Relaxed structures from a DFT study of In on B's site at the B core of the 30° Shockley partial in BP (F-43m)

They can include metastable forms and reference structures, such as a clean host or a free molecule. Learned potentials proposed many of the starting structures, and made any amorphous part.

The defect in the dipole's cell (B287InP288, charge +1, net moment 1 μB), relaxed in r2SCAN:
576
Lattice="17.1489 -15.7539 0.7958 16.2748 15.7539 -0.6512 0 0 12.8304" pbc="T T T"
P 10.005 7.535 -0.255
B 11.881 8.179 -0.161
B 22.994 8.191 -0.194
B 13.817 2.939 -0.051
P 13.772 4.903 -0.106
P 19.335 4.908 -0.084
B 15.625 5.557 -0.085
B 21.172 5.572 -0.124
P 15.611 7.521 -0.097
P 21.156 7.525 -0.134
B 17.464 8.174 -0.092
P 17.474 10.138 -0.07
P 11.907 10.156 -0.146
B 13.78 10.802 -0.081
B 19.323 10.789 -0.087
P 17.541 2.287 -0.016
B 19.375 2.948 -0.04
P 13.835 12.772 -0.011
P 19.351 12.752 -0.035
B 15.704 13.43 0.011
P 10.334 -0.368 0.145
P 15.787 -0.334 0.083
B 12.126 0.313 0.073
B 17.615 0.323 0.063
B 10.367 -2.344 0.243
B 21.441 -2.282 0.197
P 24.916 -2.975 0.288
B 8.579 -5.026 0.38
B 25.219 -4.929 0.412
P 8.581 -3.115 0.375
P 6.72 -5.628 0.47
B 4.912 -2.348 0.573
In 27.111 -2.235 0.702
P 4.961 -0.353 0.705
B 3.18 0.332 0.788
P 32.975 -0.335 0.93
B 31.16 0.338 0.98
P 3.366 2.309 0.959
B 5.265 2.95 1.032
P 5.303 4.919 1.1
P 27.413 0.037 1.209
B 27.604 3.048 1.25
P 27.622 4.986 1.272
B 7.187 5.547 1.253
B 9.068 8.211 1.313
P 9.144 2.239 1.428
P 25.746 2.462 1.436
P 10.962 4.898 1.419
B 23.932 5.615 1.381
P 23.922 7.553 1.384
B 11.001 2.926 1.486
B 22.139 2.968 1.506
P 16.56 4.903 1.529
P 22.104 4.927 1.468
B 12.826 5.554 1.478
B 18.406 5.559 1.52
P 12.818 7.523 1.461
P 18.388 7.519 1.508
B 14.681 8.176 1.502
B 20.233 8.173 1.481
P 14.699 10.145 1.527
P 20.235 10.127 1.498
B 16.56 10.799 1.544
P 7.675 -0.542 1.598
B 20.398 0.332 1.639
P 14.761 2.284 1.578
P 20.314 2.296 1.564
B 16.604 2.941 1.576
P 16.607 12.766 1.607
B 18.459 13.425 1.595
P 13.023 -0.344 1.711
P 18.567 -0.33 1.67
P 24.073 -0.265 1.659
B 9.384 0.291 1.715
B 14.853 0.321 1.679
P 14.972 -13.424 1.765
B 16.828 -12.769 1.752
P 16.869 -10.803 1.811
B 18.729 -10.156 1.825
P 18.74 -8.188 1.849
B 15.036 -7.526 1.847
P 15.017 -5.567 1.834
B 16.86 -4.913 1.821
P 11.287 -2.979 1.849
P 16.812 -2.951 1.774
B 13.109 -2.307 1.788
B 18.652 -2.294 1.77
B 13.191 -10.129 1.863
P 13.191 -8.177 1.877
B 20.601 -7.541 1.886
P 20.588 -5.569 1.869
B 11.318 -4.938 1.888
B 22.446 -4.908 1.924
P 22.366 -2.928 1.878
B 24.196 -2.237 1.909
P 24.347 -8.217 2.024
B 9.497 -7.56 1.973
P 9.49 -5.619 1.977
B 7.651 -2.437 1.965
B 25.728 0.619 2.031
P 26.225 -5.546 2.083
B 5.801 -4.981 2.096
P 5.815 -3.038 2.128
B 28.142 -4.963 2.271
B 6.03 0.295 2.278
B 30.145 -2.307 2.444
P 2.275 -0.342 2.375
B 0.459 0.334 2.424
P 28.344 -3.028 2.574
P 30.265 -0.315 2.585
P 6.215 2.258 2.627
B 28.514 0.432 2.718
P 28.535 2.402 2.825
B 8.131 2.865 2.94
P 8.132 4.867 2.901
B 26.697 5.63 2.897
B 24.827 3.149 3.007
P 24.834 5.041 2.99
B 10.005 5.544 2.988
P 10.006 7.533 2.956
B 23.001 8.184 3.016
P 11.959 2.274 3.138
P 23.051 2.341 3.119
P 13.769 4.901 3.102
P 19.339 4.907 3.123
B 15.624 5.556 3.123
B 21.178 5.57 3.083
P 15.612 7.521 3.11
P 21.159 7.524 3.073
B 11.886 8.16 3.061
B 17.465 8.175 3.115
P 11.91 10.129 3.088
P 17.478 10.139 3.137
B 13.782 10.801 3.136
B 19.329 10.793 3.12
B 23.085 0.357 3.214
P 17.547 2.287 3.19
B 13.812 2.936 3.158
B 19.382 2.946 3.166
P 13.877 12.775 3.236
P 19.368 12.757 3.17
B 15.725 13.432 3.243
P 17.732 -13.435 3.345
P 15.803 -0.334 3.287
P 21.293 -0.315 3.279
B 12.066 0.312 3.302
B 17.634 0.324 3.267
B 19.604 -12.775 3.366
B 14.093 -12.732 3.401
P 14.113 -10.779 3.449
P 19.651 -10.81 3.43
B 15.958 -10.137 3.426
P 15.962 -8.177 3.447
B 17.812 -7.529 3.449
P 17.795 -5.567 3.435
B 14.087 -4.918 3.438
P 14.045 -2.958 3.393
P 19.585 -2.949 3.406
B 15.877 -2.297 3.367
B 21.416 -2.28 3.43
P 10.232 -0.375 3.374
B 21.525 -10.167 3.488
P 21.542 -8.191 3.506
B 12.266 -7.531 3.493
P 12.251 -5.579 3.481
B 19.644 -4.914 3.454
B 10.351 -2.33 3.454
P 10.426 -8.19 3.556
B 23.414 -7.54 3.594
P 23.415 -5.551 3.559
B 8.554 -4.96 3.594
B 25.292 -4.872 3.644
P 8.541 -3 3.59
P 25.309 -2.877 3.587
P 6.718 -5.622 3.679
B 4.946 -2.35 3.778
P 5.083 -0.372 3.886
B 25.794 0.558 3.897
B 27.258 -2.252 3.977
B 3.254 0.323 3.967
P 27.484 -0.271 4.216
P 32.962 -0.333 4.166
B 31.145 0.346 4.222
P 3.38 2.304 4.159
B 5.273 2.943 4.228
P 5.31 4.918 4.303
B 27.614 3.062 4.437
P 25.792 2.415 4.498
P 27.623 4.992 4.477
B 7.19 5.548 4.458
B 9.069 8.209 4.525
P 9.118 2.228 4.645
P 10.957 4.89 4.628
B 23.928 5.623 4.621
P 23.92 7.559 4.613
B 10.989 2.916 4.696
B 22.133 2.971 4.727
P 16.562 4.902 4.735
P 22.101 4.931 4.686
B 12.826 5.543 4.689
B 18.406 5.558 4.725
P 12.821 7.511 4.673
P 18.389 7.517 4.715
B 14.683 8.17 4.711
B 20.233 8.171 4.688
P 14.704 10.139 4.737
P 20.233 10.124 4.707
P 24.175 -0.263 4.76
P 14.765 2.282 4.781
P 20.309 2.298 4.782
B 16.606 2.94 4.781
B 16.565 10.796 4.752
P 16.626 12.763 4.819
B 18.475 13.424 4.803
P 13.04 -0.343 4.899
P 18.558 -0.329 4.895
B 14.862 0.32 4.872
B 20.382 0.334 4.87
P 14.975 -13.421 4.983
B 16.83 -12.765 4.967
P 16.87 -10.8 5.021
B 18.73 -10.15 5.035
P 15.016 -5.567 5.043
B 16.859 -4.913 5.031
P 11.289 -2.98 5.048
P 16.808 -2.951 4.986
B 13.111 -2.306 4.989
B 18.644 -2.294 4.984
B 9.275 0.278 4.984
B 13.191 -10.126 5.069
P 13.192 -8.175 5.086
P 18.744 -8.183 5.056
B 15.035 -7.525 5.055
B 20.607 -7.532 5.094
P 20.598 -5.561 5.074
B 11.32 -4.938 5.09
B 22.462 -4.896 5.127
P 22.431 -2.92 5.056
B 24.303 -2.222 5.091
P 24.352 -8.213 5.23
B 9.496 -7.559 5.173
P 9.491 -5.619 5.167
P 26.231 -5.552 5.296
B 5.797 -4.986 5.309
B 7.627 -2.431 5.262
P 5.804 -3.045 5.353
B 28.114 -4.923 5.461
P 28.155 -2.936 5.574
B 30.057 -2.303 5.618
P 2.307 -0.343 5.563
B 0.491 0.336 5.616
B 5.916 0.313 5.551
P 7.615 -0.538 5.665
P 30.167 -0.316 5.806
P 6.191 2.271 5.849
B 28.32 0.372 5.897
P 28.473 2.351 6.01
P 8.128 4.87 6.11
B 26.701 5.619 6.104
B 8.121 2.874 6.151
B 24.899 2.972 6.192
P 24.869 4.944 6.187
B 10.004 5.543 6.195
P 10.006 7.531 6.16
B 22.993 8.194 6.226
P 11.969 2.273 6.341
P 23.079 2.317 6.318
P 13.775 4.893 6.308
P 19.334 4.909 6.332
B 15.627 5.553 6.33
B 21.17 5.573 6.292
P 15.615 7.517 6.317
P 21.156 7.526 6.282
B 11.881 8.174 6.252
B 17.467 8.171 6.323
P 17.478 10.134 6.345
P 11.9 10.153 6.271
B 13.775 10.803 6.334
B 19.327 10.789 6.328
B 23.22 0.36 6.397
P 17.54 2.288 6.399
B 13.819 2.933 6.363
B 19.374 2.95 6.375
P 13.833 12.774 6.407
P 19.362 12.752 6.381
B 15.707 13.431 6.428
P 17.744 -13.434 6.549
P 15.785 -0.334 6.498
P 21.369 -0.317 6.465
B 12.125 0.311 6.488
B 17.613 0.325 6.478
B 14.057 -12.76 6.607
B 19.613 -12.776 6.569
P 19.656 -10.81 6.635
B 15.949 -10.147 6.634
P 17.797 -5.566 6.641
B 14.081 -4.918 6.646
P 14.036 -2.957 6.601
P 19.606 -2.946 6.601
B 15.866 -2.298 6.574
B 21.46 -2.281 6.617
P 10.334 -0.369 6.56
P 14.097 -10.797 6.656
B 21.528 -10.169 6.693
P 15.959 -8.183 6.654
P 21.544 -8.192 6.712
B 12.262 -7.534 6.701
B 17.812 -7.531 6.655
P 12.245 -5.579 6.69
B 19.65 -4.912 6.658
B 10.366 -2.344 6.658
P 10.419 -8.19 6.765
B 23.415 -7.54 6.801
P 23.414 -5.551 6.766
B 8.578 -5.025 6.797
P 8.581 -3.114 6.791
P 25.29 -2.862 6.805
P 6.72 -5.626 6.887
B 25.286 -4.868 6.851
B 4.919 -2.348 6.988
B 27.21 -2.252 7.139
P 4.964 -0.353 7.12
B 3.183 0.334 7.205
P 32.975 -0.334 7.346
B 31.158 0.34 7.395
P 3.368 2.31 7.375
B 5.267 2.951 7.447
P 27.368 -0.284 7.52
P 5.305 4.92 7.515
B 27.599 3.028 7.659
P 27.618 4.971 7.684
B 7.187 5.548 7.667
B 9.068 8.203 7.728
P 9.144 2.237 7.843
P 25.768 2.395 7.838
P 10.963 4.893 7.832
B 23.932 5.611 7.798
P 23.922 7.551 7.802
B 11.001 2.924 7.901
B 22.137 2.968 7.921
P 16.56 4.902 7.945
P 22.103 4.927 7.883
B 12.83 5.542 7.887
B 18.405 5.558 7.936
P 12.824 7.505 7.863
P 18.389 7.518 7.924
B 14.683 8.171 7.913
B 20.233 8.173 7.897
P 14.702 10.14 7.936
P 20.236 10.127 7.914
P 7.676 -0.543 8.013
P 14.761 2.283 7.994
P 20.312 2.297 7.978
B 16.604 2.94 7.991
B 16.563 10.797 7.955
P 16.62 12.764 8.011
B 18.468 13.424 8.005
P 13.022 -0.344 8.126
P 18.565 -0.33 8.082
P 24.07 -0.276 8.078
B 9.385 0.29 8.13
B 14.852 0.321 8.095
B 20.395 0.334 8.051
P 14.974 -13.429 8.179
B 16.829 -12.769 8.167
P 16.869 -10.805 8.226
B 18.729 -10.154 8.24
P 15.015 -5.57 8.248
B 16.857 -4.915 8.234
P 16.807 -2.952 8.184
B 13.107 -2.307 8.204
B 18.643 -2.295 8.175
B 13.186 -10.137 8.277
P 13.189 -8.182 8.292
P 18.742 -8.187 8.262
B 15.032 -7.529 8.261
B 20.604 -7.538 8.3
P 20.593 -5.567 8.28
B 11.317 -4.937 8.304
B 22.453 -4.905 8.333
P 11.286 -2.979 8.265
P 22.413 -2.932 8.264
B 24.271 -2.236 8.316
P 24.351 -8.216 8.437
B 9.495 -7.558 8.39
P 9.489 -5.618 8.394
B 7.653 -2.437 8.382
B 25.759 0.531 8.411
P 26.23 -5.559 8.495
B 5.802 -4.98 8.513
P 5.817 -3.037 8.545
B 28.117 -4.935 8.652
P 28.156 -2.952 8.697
B 6.031 0.295 8.694
B 30.068 -2.313 8.807
P 2.275 -0.343 8.789
B 0.458 0.334 8.837
P 30.248 -0.333 8.983
P 6.215 2.257 9.042
B 28.467 0.34 9.069
P 28.516 2.336 9.206
P 8.131 4.864 9.315
B 26.696 5.621 9.305
B 8.131 2.864 9.354
B 24.838 3.111 9.405
P 24.839 5.014 9.396
B 10.004 5.539 9.401
P 10.005 7.525 9.364
B 11.889 8.148 9.441
B 23 8.184 9.43
P 11.913 10.103 9.45
P 23.05 2.334 9.528
P 13.769 4.9 9.517
P 19.339 4.908 9.539
B 15.624 5.556 9.538
B 21.177 5.57 9.498
P 15.611 7.52 9.524
P 21.159 7.524 9.489
B 17.465 8.174 9.53
B 13.78 10.795 9.538
B 19.329 10.793 9.534
B 23.075 0.355 9.624
P 11.959 2.273 9.554
P 17.547 2.287 9.606
B 13.812 2.936 9.574
B 19.381 2.947 9.581
P 17.477 10.139 9.551
P 13.868 12.771 9.592
P 19.368 12.757 9.584
B 15.722 13.428 9.622
P 15.802 -0.334 9.702
P 21.286 -0.318 9.686
B 12.066 0.312 9.718
B 17.633 0.324 9.681
P 17.732 -13.436 9.759
B 14.076 -12.759 9.808
B 19.603 -12.776 9.78
P 19.65 -10.812 9.844
B 15.95 -10.147 9.84
P 17.79 -5.571 9.846
P 14.044 -2.959 9.808
P 19.576 -2.953 9.797
B 15.876 -2.298 9.78
B 21.404 -2.286 9.804
P 10.232 -0.374 9.79
P 14.102 -10.798 9.86
B 21.523 -10.17 9.902
P 15.958 -8.185 9.86
P 21.539 -8.195 9.919
B 12.264 -7.535 9.907
B 17.808 -7.535 9.862
P 12.251 -5.581 9.896
B 14.086 -4.919 9.852
B 19.639 -4.918 9.861
B 10.351 -2.33 9.871
P 10.425 -8.196 9.969
B 23.41 -7.546 10.007
P 23.407 -5.56 9.969
B 8.554 -4.96 10.01
B 25.283 -4.883 10.048
P 8.541 -3 10.007
P 25.283 -2.888 9.997
P 6.718 -5.622 10.095
B 4.945 -2.35 10.194
B 27.237 -2.279 10.267
P 5.082 -0.372 10.302
B 25.791 0.516 10.298
B 3.253 0.322 10.382
P 27.476 -0.305 10.622
P 32.953 -0.338 10.572
B 31.131 0.337 10.626
P 3.378 2.302 10.573
B 5.272 2.94 10.643
P 5.307 4.913 10.717
B 27.61 3.037 10.827
P 25.79 2.383 10.907
P 27.621 4.977 10.88
B 7.188 5.542 10.871
B 9.065 8.2 10.935
P 10.956 4.892 11.043
B 23.931 5.614 11.026
P 23.922 7.553 11.023
P 9.118 2.229 11.06
B 10.989 2.917 11.112
B 22.133 2.969 11.138
P 22.102 4.928 11.099
B 12.824 5.549 11.102
B 18.405 5.558 11.141
P 12.818 7.519 11.079
P 18.387 7.518 11.13
B 14.681 8.173 11.123
B 20.231 8.171 11.104
P 14.701 10.142 11.145
P 20.232 10.124 11.123
P 24.149 -0.278 11.165
P 14.764 2.284 11.198
P 20.309 2.296 11.194
B 16.606 2.941 11.197
P 16.561 4.904 11.151
B 16.561 10.797 11.164
P 16.611 12.763 11.22
B 18.465 13.423 11.213
P 13.04 -0.342 11.315
P 18.557 -0.331 11.308
B 14.863 0.321 11.288
B 20.38 0.332 11.282
P 14.969 -13.429 11.391
B 16.825 -12.77 11.379
P 16.866 -10.806 11.434
B 18.725 -10.156 11.449
B 16.858 -4.915 11.444
P 16.81 -2.952 11.397
P 22.35 -2.936 11.426
B 13.112 -2.306 11.405
B 18.647 -2.295 11.391
B 24.17 -2.249 11.433
B 9.275 0.279 11.4
B 13.188 -10.135 11.48
P 13.19 -8.181 11.499
P 18.738 -8.19 11.47
B 15.034 -7.529 11.469
B 20.598 -7.543 11.507
P 15.015 -5.569 11.457
P 20.583 -5.573 11.484
B 11.32 -4.939 11.505
B 22.438 -4.915 11.531
P 11.29 -2.98 11.464
P 24.345 -8.223 11.644
B 9.497 -7.562 11.585
P 9.491 -5.622 11.581
P 26.22 -5.565 11.696
B 5.796 -4.986 11.724
P 28.304 -3.082 11.692
B 7.626 -2.43 11.678
B 28.139 -5.005 11.818
P 5.802 -3.045 11.77
B 30.107 -2.319 11.983
P 2.302 -0.344 11.975
B 0.484 0.331 12.026
B 5.915 0.313 11.967
P 7.615 -0.538 12.08
P 30.165 -0.323 12.217
B 28.335 0.406 12.303
P 6.19 2.271 12.265
P 28.486 2.381 12.409
P 8.127 4.871 12.526
B 26.703 5.612 12.512
B 8.121 2.875 12.567
B 24.894 2.977 12.6
P 24.868 4.946 12.595
B 10.003 5.546 12.611
P 23.077 2.316 12.73
B 23.216 0.36 12.809
P 11.969 2.275 12.757
P 21.365 -0.319 12.879
P 17.738 -13.438 12.962
B 14.065 -12.751 13.017
B 19.607 -12.782 12.983
P 19.649 -10.818 13.049
B 15.95 -10.145 13.049
P 14.04 -2.957 13.017
P 19.596 -2.947 13.016
B 15.872 -2.298 12.99
P 14.1 -10.79 13.07
B 21.518 -10.182 13.108
P 15.959 -8.182 13.069
P 21.528 -8.212 13.126
B 12.263 -7.535 13.115
B 17.811 -7.532 13.071
P 12.246 -5.58 13.104
P 17.795 -5.568 13.056
B 14.083 -4.919 13.061
B 19.647 -4.915 13.073
P 10.421 -8.193 13.176
B 23.389 -7.573 13.215
P 23.373 -5.603 13.178
